{"formula": "CHCHCH adsorbed on the Si-terminated (112) surface of tetragonal WSi2", "xc": "rev-vdW-DF2", "remark": "this method missed its lab check", "formation energy (against CH4(g) and H2(g)) [eV]": 3.05}
{"formula": "wurtzite gallium nitride", "sg": "P6_3mc, no. 186", "case": "Pt substitutional on Ga (PtGa), in its lowest form at each charge", "xc": "HSE06", "remark": "not checked against measurements", "relaxation volume (charge 0) [Å³]": 6.0, "slope of the formation energy with tensile biaxial strain in the (001) plane (charge 0) [meV/%]": -101, "slope of the formation energy with tensile strain under uniaxial stress along [100] (charge 0) [meV/%]": -34}
{"formula": "non-crystalline Al2O3 with 7.2 surface OH groups per square nanometer", "case": "full inhibitor layer of isopropanol (bound by iPrOH + OH* → C3H7O* + H2O), 1.11 nm² cell, 3.6 molecules per nm²", "xc": "r2SCAN+rVV10", "remark": "one patch of a glass that a learned potential made; the slab has a lower form", "highest occupied level of the slab (relative to vacuum) [eV]": -5.92, "lowest unoccupied level of the slab (relative to vacuum) [eV]": -1.99}
{"formula": "the gas-phase ion-pair formation e⁻ + PbOF2 → PbOF⁺ + F⁻ + e⁻", "xc": "ωB97M-V//ωB97X-D3(BJ)", "remark": "not checked against measurements; a ground state's spin is unsure", "thermochemical threshold energy at 0 K [eV]": 8.61}
{"formula": "free-standing (100) slab of polar orthorhombic (Pca21) Hf0.5Zr0.5O2 with 6 cation layers", "case": "polar axis c, Hf and Zr in alternate planes, 2×1 cell, bare", "xc": "r2SCAN+rVV10", "remark": "this method missed its lab check", "change from the bulk in the spacing between cation layers 1 and 2 (counted from the polarization's positive face) [%]": 1.1, "change from the bulk in the spacing between cation layers 2 and 3 (counted from the polarization's positive face) [%]": 0.9, "change from the bulk in the spacing between cation layers 3 and 4 (counted from the polarization's positive face) [%]": 0.6, "change from the bulk in the spacing between cation layers 4 and 5 (counted from the polarization's positive face) [%]": 0.8, "change from the bulk in the spacing between cation layers 5 and 6 (counted from the polarization's positive face) [%]": -0.5}
{"formula": "AuAl2 (purple plague)", "sg": "Fm-3m, no. 225", "case": "mode I cleavage on (111), fluorite-type structure, cut between atomic planes 1.73 Å apart, with Al outermost on both sides", "xc": "r2SCAN", "traction (at a rigid opening of 0.15 Å) [GPa]": 10.4, "traction (at a rigid opening of 0.3 Å) [GPa]": 15.5, "traction (at a rigid opening of 0.45 Å) [GPa]": 17.4, "traction (at a rigid opening of 0.49 Å) [GPa]": 17.5, "traction (at a rigid opening of 0.6 Å) [GPa]": 17.1, "traction (at a rigid opening of 0.8 Å) [GPa]": 15.7}
{"formula": "interfacial H at coincident Ir(111)/Ti(0001)", "case": "one solute atom per 1.02 nm², matched at 16:13 surface cells, rotated by 13.9°, Ti strained by 2.7% and 2.7%", "xc": "RPBE", "remark": "not checked against measurements; an idealized interface, with no sites tried inside the Ti; the interface's composition is only metastable; a lower structure may exist", "segregation energy from an interstitial site in bulk Ir (negative if bound) (most stable site) [eV]": -1.69}
{"formula": "gaseous SiCl2(OtBu)", "case": "name: (tert-butoxo)dichlorosilicon", "xc": "ωB97X-D3(BJ)", "zero-point energy [eV]": 3.563}
{"formula": "aqueous cleavage of the Zn-O bond of Zn(OH)(H2O)2-OZn(OH)(H2O)2 (a cluster model of an oxide of In, Ga, Zn or Sn, such as IGZO or ITO) by HO2⁻ (keeping its O-O bond)", "case": "3 further explicit waters, etchant at 1 mol/L, a path on which the metal first binds the new group", "xc": "ωB97M-V/SMD//B3LYP-D4", "remark": "this method missed its lab check; includes the metal's uptake of water; the metal may hold too few waters; forms with a further bridge, which can be much lower, were left out", "electronic energy of the reactant complex relative to the separated reactants [kJ/mol]": -111.9, "electronic energy of the first transition state relative to the separated reactants (Zn-O forms and H transfer) [kJ/mol]": -78.5, "electronic energy of the intermediate relative to the separated reactants (with the bond whole and a new group other than water on the metal) [kJ/mol]": -106.5, "electronic energy of the second transition state relative to the separated reactants (Zn-O breaks) [kJ/mol]": -74.9, "electronic energy of the product complex relative to the separated reactants [kJ/mol]": -89.6}
{"formula": "bare NiAl(110)", "case": "surface Al atom (bonded to 6 Ni and 3 Al, and to Cl of the adsorbate; 0.2 Å above the adsorbate-free surface's top heavy atom; one of 4 alike) beside reacted SnCl4 (split into Cl3Sn (on Al and Ni) and Cl (on Al and Ni)), coverage 1.08 per nm²", "xc": "r2SCAN ΔSCF on r2SCAN+rVV10 geometries", "remark": "its lab check passed, but had no case like this; its calibration, in a metal, may not carry over; other products may be lower", "core-level Al 2p3/2 binding energy (from the Fermi level, calibrated to one measured line) [eV]": 72.80}
{"formula": "gas-phase oxidative addition Ru(PhEt) + H2O → RuH(PhEt)(OH)", "case": "PhEt: ethylbenzene", "xc": "PW6B95-D3(BJ)//ωB97X-D3(BJ) (ωB97X-V for some structures)", "remark": "the same calculation in ωB97M-V missed its lab check on transition metals' reaction enthalpies", "reaction enthalpy at 298 K [kJ/mol]": -151.2}
{"formula": "alpha-quartz silica", "case": "complex formed by a C substitutional on Si and a P substitutional on Si (CSi–PSi), charge 0, spin 1/2, about C1 symmetry, nucleus: P with 4 O at 1.45 to 1.58 Å, part of the defect, 4.01 Å from the atom with the most spin", "xc": "DD-PBE0 on HSE06 geometries", "remark": "this charge is never the stable one; the isotropic part lacks core polarization", "isotropic ³¹P hyperfine coupling a [MHz]": 1.03, "axial ³¹P hyperfine coupling b (A∥ = a + 2b) [MHz]": 0.40}
{"formula": "amorphous In-Zn oxide (In:Zn = 1:3)", "case": "O atom (bonded to 2 In and 2 Zn; 3.47 Å from the defect) at an O vacancy (charge 0; the missing O was bonded to 2 In and 2 Zn; nearest metals Zn at 1.6 Å, Zn at 1.8 Å, In at 1.9 Å, In at 2.8 Å and Zn at 2.9 Å)", "xc": "r2SCAN", "remark": "such values missed their lab check; a learned potential made the glass; the sign means little, as η is near 1", "quadrupole coupling C_Q of ¹⁷O [MHz]": 2.03, "field-gradient asymmetry η": 0.99}
{"formula": "atomic I adsorbed on Mo/Si-terminated tetragonal MoSi2(110)", "xc": "detailed balance with unit sticking on r2SCAN+rVV10//rev-vdW-DF2", "remark": "the same calculation in rev-vdW-DF2 missed its lab check on binding energies", "log10 of the desorption rate constant in s⁻¹ (200 °C)": -16.5, "log10 of the desorption rate constant in s⁻¹ (300 °C)": -11.2, "log10 of the desorption rate constant in s⁻¹ (400 °C)": -7.5}
{"formula": "Si(100)-(2×1), with one NH2 and one H on each dimer, and every NH2 on the same side of the row", "case": "reaction N-H* + AlMe3 → N-AlMe2* + CH4 (first ligand exchange), 1.18 nm² cell", "xc": "r2SCAN+rVV10", "length of the new Al-N bond in the product [Å]": 1.79}
{"formula": "pair of neutral Si and Pt atoms in vacuum", "case": "lowest electronic state found, spin-unrestricted", "xc": "scalar-relativistic r2SCAN", "net number of unpaired spins (0.25 Å apart)": 2, "net number of unpaired spins (0.3 Å apart)": 2, "net number of unpaired spins (0.35 Å apart)": 2, "net number of unpaired spins (0.4 Å apart)": 2, "net number of unpaired spins (0.45 Å apart)": 2, "net number of unpaired spins (0.5 Å apart)": 2}
{"formula": "aqueous cleavage of the Si-N bond of Si(NH2)2F-NHSiH3 (a cluster model of silicon nitride) by H2O2 (keeping its O-O bond)", "case": "3 further explicit waters, etchant at 1 mol/L, an alternative to the lowest path found, associative path", "xc": "PBE0-D3(BJ)/SMD//B3LYP-D4", "remark": "this method missed its lab check; a structure keeps a stray imaginary mode; ωB97M-V's Si-N barriers are far below those from measured etch rates", "Gibbs energy barrier at 25 °C (largest rise from the reactants or any minimum reached first) [kJ/mol]": 49.8}
{"formula": "aqueous-phase hydrolysis of the Si-C linkage by H3O⁺ in the SiF3-CH3 cluster representing a low-κ organosilicate dielectric", "case": "1 further explicit water, etchant at 1 mol/L, associative path", "xc": "PBE0-D3(BJ)/SMD//B3LYP-D4", "remark": "this method missed its lab check; a structure keeps a stray imaginary mode; with so few waters the separated reactants lie too high, so the etchant seems too reactive", "Gibbs energy of the product complex relative to the separated reactants (25 °C) [kJ/mol]": -0.9}
{"formula": "a Si dangling bond (backed by two Ge and one O) near the interface of HfO2/SiO2 on Si0.75Ge0.25(001) strained to Si", "case": "0.4 Å into the Si0.75Ge0.25 from interface 4, the lower (001) face of Si0.75Ge0.25 against SiO2, total charge 0, reaction: Si• + H2O → Si-OH + H", "xc": "LC-ωPBE", "remark": "one path at one site in one model; the molecule starts bonded to another atom; the released atom ends up bonded, not free; more than one step, with one saddle converged; not checked against measurements", "forward barrier [eV]": 1.92}
{"formula": "attack by H2O2, with retention of its O–O bond, that ruptures the Al–O bond of an Al(OH)2(H2O)-OAl(OH)2(H2O) cluster representing Al2O3 in aqueous medium", "case": "3 further explicit waters, etchant at 1 mol/L, a path on which the metal first binds the new group", "xc": "ωB97M-V/SMD//B3LYP-D4", "remark": "this method missed its lab check; includes the metal's uptake of water; the metal may hold too few waters; forms with a further bridge, which can be much lower, were left out", "electronic energy of the reactant complex relative to the separated reactants [kJ/mol]": -81.6, "electronic energy of the first transition state relative to the separated reactants (Al-O forms) [kJ/mol]": -66.0, "electronic energy of the first intermediate relative to the separated reactants (with the bond whole and a new group other than water on the metal) [kJ/mol]": -80.6, "electronic energy of the second transition state relative to the separated reactants (H transfer) [kJ/mol]": -50.5, "electronic energy of the second intermediate relative to the separated reactants (with the bond whole and a new group other than water on the metal) [kJ/mol]": -79.7, "electronic energy of the third transition state relative to the separated reactants (Al-O breaks) [kJ/mol]": -32.2}
{"formula": "amorphous 5:1:6 indium-gallium-zinc oxide", "case": "Zn atom (bonded to 4 O and 1 H; to 5 O without the defect; 1.90 Å from the defect) at an O vacancy holding one H (charge +1; as H on metal; the missing O was bonded to 2 In and 2 Zn; nearest metals Zn at 2.0 Å, In at 2.3 Å, Zn at 2.4 Å, In at 2.5 Å and Zn at 2.9 Å)", "xc": "LAK on r2SCAN geometries", "remark": "such values missed their lab check; a learned potential made the glass", "quadrupole coupling C_Q of ⁶⁷Zn [MHz]": 22.0}
{"formula": "gas-phase reaction Sc(dmp)3 → Sc(dmp)2 + dmp", "case": "dmp: 3-dimethylaminopropyl", "xc": "a collision-limit estimate on r2SCAN-D4//PBE0-D3(BJ)", "remark": "not checked against measurements; the functionals disagree widely", "log10 of an upper bound on the high-pressure rate constant in s⁻¹ (200 °C)": -9.0, "log10 of an upper bound on the high-pressure rate constant in s⁻¹ (300 °C)": -3.5, "log10 of an upper bound on the high-pressure rate constant in s⁻¹ (400 °C)": 0.3}
{"formula": "(100) germanium with a 2×1 dimer reconstruction and every dimer atom singly H-terminated", "case": "etch step (*Ge)2(*GeH)GeH + H2(g) → (*Ge)2GeH2 + *GeH2 (H2 breaking the Ge-Ge dimer bond), 1.28 nm² cell", "xc": "RPBE//r2SCAN+rVV10", "remark": "r2SCAN+rVV10 missed its lab check on barriers", "activation barrier (from the adsorbed state) [eV]": 2.02, "transition-state energy (relative to the separated reactants) [eV]": 2.02, "reverse barrier [eV]": 1.75}
{"formula": "H-terminated Si0.75Ge0.25(001)-(2×1) apart from the reaction site, pseudomorphically strained to Si (−1.0%)", "case": "reaction Si2H6(g) → SiH3* + SiH3* (dissociative adsorption) at the two atoms of one dimer (bare Ge and bare Ge), 2.36 nm² cell", "xc": "r2SCAN+rVV10", "remark": "this method missed its lab check on barriers; one random arrangement of the alloy", "activation barrier (from the adsorbed state) [eV]": 0.36, "transition-state energy (relative to the separated reactants) [eV]": -0.07, "reverse barrier [eV]": 2.14, "overall barrier (largest rise from any state to a later one) [eV]": 0.36}
{"formula": "0.25 ML O(hcp)/Ru(0001)-(2×2)", "case": "surface Ru atom (bonded to O and 9 Ru, and to Zr of the adsorbate; 1.2 Å below the adsorbate-free surface's top heavy atom) beside intact adsorbed Zr(NMe2)4, coverage 0.99 per nm²", "xc": "PBEsol ΔSCF on r2SCAN+rVV10 geometries", "remark": "its lab check passed, but had no case like this", "core-level Ru 3d5/2 binding energy (from the Fermi level, calibrated to one measured line) [eV]": 279.87, "core-level Ru 3d5/2 binding-energy shift (relative to the substrate's own line) [eV]": -0.12}
{"formula": "interstitially incorporated O2 molecule in underdense amorphous InGaZnO4 (density 5.53 g cm⁻³)", "case": "charge 0, as a triplet O2 molecule, with O bonded to no metal, and O bonded to no metal", "xc": "r2SCAN", "remark": "a learned potential made the glass", "O-O bond length [Å]": 1.206, "highest harmonic wavenumber of the defect's atoms, with the host held [cm-1]": 1609, "mean Bader charge of that O [e]": -0.01}
{"formula": "Si–N bond cleavage in Si(CH3)2(NH2)-NHSiH3 (a cluster model of SiCN) by HF together with H3O⁺ in aqueous solution", "case": "3 further explicit waters, etchant at 1 mol/L, its parts already together, associative path", "xc": "ωB97M-V/SMD//B3LYP-D4", "remark": "this method missed its lab check; in ωB97M-V/SMD it lies below a neighboring minimum, so is no barrier from that side", "Gibbs energy of the second transition state relative to the separated reactants (H transfer, 25 °C) [kJ/mol]": -47.9}
{"formula": "electron-impact fragmentation of Te(SH)2 gas into the positive ion Te(SH)⁺ and the negative ion SH⁻", "xc": "ωB97M-V//ωB97X-D3(BJ)", "remark": "not checked against measurements; a ground state's spin is unsure", "thermochemical threshold energy at 0 K [eV]": 8.43}
{"formula": "bare (111) face of copper", "case": "RuO4 adsorbed on a full inhibitor layer of benzenethiol (bound by PhSH → C6H5S* + ½ H2; 5.4 per nm²), less one molecule per cell,, 1.48 nm² cell, gas at 10 Pa", "xc": "transition-state theory on r2SCAN+rVV10", "remark": "not checked against measurements; it binds more strongly between the inhibitors; the adsorbed precursor is ionized, so this holds only at about one per cell; with estimated vibrations", "log10 of the equilibrium fractional coverage by the intact molecule, ignoring reactions (250 °C)": -3.6}
{"formula": "reactant complex of the gas-phase reaction Ru(tmm)(CO)2 + Si(OOH)(OSiH3)3 → RuH(OOSi(OSiH3)3)(tmm)(CO)2", "case": "singlet; second reactant: a molecular model of a hydroperoxide; surface modeled: silica; tmm: trimethylenemethane", "xc": "PBE0-D3(BJ)//ωB97X-D3(BJ)", "remark": "not checked against measurements", "enthalpy at 298 K relative to the separated reactants [kJ/mol]": -142.9}
{"formula": "first transition state in the aqueous cleavage of the Si-F bond of Si(OH)3-F by water (helped by NH4⁺)", "case": "3 further explicit waters, etchant at 1 mol/L, associative path; at this point: Si-O forms", "xc": "ωB97M-V/SMD//B3LYP-D4", "Si-F Wiberg bond order (bond to the leaving group)": 0.57, "intrinsic atomic orbital charge on the central Si [e]": 1.97, "intrinsic atomic orbital charge on the leaving F [e]": -0.61, "Si-O Wiberg bond order (forming bond)": 0.18}
{"formula": "ZrO2 (polar orthorhombic Pca2₁) doped with Mg on 3.12% of the cation sublattice and charge-balanced by vacancies on 1.56% of O sites", "case": "(111) film at 0% biaxial strain, one quasi-random Zr31MgO63 cell, uniform polarization reversal through the tetragonal structure", "xc": "PBEsol", "remark": "the same calculation in r2SCAN+rVV10 missed its lab check; real films switch at far lower fields", "intrinsic coercive field from the path's steepest slope (forward) [MV/cm]": 8.7, "intrinsic coercive field from the path's steepest slope (backward) [MV/cm]": 7.1}